Simulation summary

r2SCAN+rVV10 predicts that monoclinic Rb2Po5 (C2/m) has an ε″ (interband, 3 eV) of 8.8 and an ε″ (interband, 5 eV) of 4.1. r2SCAN+rVV10 gives rhombohedral La8As3PTe4 (R-3m) an ε″ (interband, 3 eV) of 5.7 and an ε″ (interband, 5 eV) of 8.6.